Computed values

| Crystal | Space group | System | Method | Remark | Result |
|---|---|---|---|---|---|
| BaCuBiTe3 | P-1 | Pb substituting for Bi, 1 in 6 | r²SCAN+rVV10 | doubtful: it includes the strain energy of another functional's geometry | substitution energy -0.38 eV |
| In3Ga4P5As2 | Cm | neutral F interstitial, 42-atom cell | HSE06 | - | calculated highest occupied to lowest unoccupied eigenvalue gap 0.000 eV |